DFT results

Crystal; Space group; Case; Method; Result
PbSiC₂; P3m1, trigonal; (0001) plane strained biaxially by -1%; DFT (LDA); "elastic strain energy 3.503 meV atom⁻¹; mean biaxial stress (tension positive) -4.302 GPa"
wurtzite InN; -; ε = +1.5% along [11̄00], all other strain components zero; DFT-r2SCAN; "elastic strain energy 2.180 meV atom⁻¹; axial stress under uniaxial loading (tensile positive) 3.273 GPa"
InAuS₃; C2/c, monoclinic; (100) plane strained biaxially by -2.4%; PET-OMAD-S (machine-learned potential); "elastic strain energy 5.000 meV atom⁻¹; mean biaxial stress (tension positive) -1.614 GPa"
Ir5Co3Al8; Amm2; -1% biaxial strain in the (100) plane; SevenNet-0 (machine-learned potential); "elastic strain energy 0.888 meV atom⁻¹; mean biaxial stress (tension positive) -1.091 GPa"
ordered Al₀.₅Ga₀.₅N; P4/mmm, tetragonal; uniaxially strained by -0.5% along [110]; PBE+D3; "elastic strain energy 0.206 meV atom⁻¹; axial stress under uniaxial loading (tensile positive) -1.450 GPa"
NaBaHfBiO6; F-43m; -1.5% uniaxial strain along [110]; DFT-PBE; "elastic strain energy 2.024 meV atom⁻¹; axial stress under uniaxial loading (tensile positive) -2.896 GPa"
ordered RuGe₀.₇₅Si₀.₂₅; R3, rhombohedral; under biaxial strain of +2% in the (112̄0) plane, other dimensions fixed; DFT-PBE; "elastic strain energy 13.31 meV atom⁻¹; mean biaxial stress (tension positive) 7.585 GPa"
In2Ga2SeTe3; Fmm2; +1.8% shear strain between [010] and [100]; DFT-PBE; "elastic strain energy 0.415 meV atom⁻¹; shear stress 0.247 GPa"
Na₂CdSnSe₄; C2/m, monoclinic; (010) plane strained biaxially by -1.5%; DFT (LDA); "elastic strain energy 2.740 meV atom⁻¹; mean biaxial stress (tension positive) -1.312 GPa"
YVO4; I41/amd; +3% uniaxial strain along [110]; MACE-MPA-0 (machine-learned potential); "elastic strain energy 2.554 meV atom⁻¹; axial stress under uniaxial loading (tensile positive) 1.962 GPa"
In₆GaAlN₈; Pm, monoclinic; (001) plane strained biaxially by -0.5%; SevenNet-l3i5+D3(BJ) (machine-learned potential); "elastic strain energy 0.609 meV atom⁻¹; mean biaxial stress (tension positive) -1.351 GPa"
FePtNi₆; Fm3̄m, cubic; (111) plane strained biaxially by +1%; MACE-MPA-0 (machine-learned potential); "elastic strain energy 3.049 meV atom⁻¹; mean biaxial stress (tension positive) 4.041 GPa"